We ran r2SCAN+D3(BJ) on TaTiVHfS8 [P2/m, no. 10] and found that its density ρ is 4.977 g cm⁻³, its nearest-neighbor distance averaged over all atoms is 2.438 angstrom, its cell parameter a is 5.993 angstrom, its lattice constant b is 3.449 angstrom, its c is 11.54 angstrom and its lattice parameter β (conventional cell) is 90.00 deg.
When MnRhNiZn [Pmmm, no. 47] is calculated with PBEsol, the density of states N(E) averaged over approximately EF ± 0.2 eV is 0.472 states/eV per atom, the spin polarization near EF is 45.33 %, the largest on-site spin moment is 3.411 μ_B, the magnetocrystalline anisotropy K per atom (K > 0 for an easy axis) is -0.029 meV per atom, the Ku is -0.378 MJ/m³ and the orbital magnetic moment of the most magnetic element is 0.015 μ_B.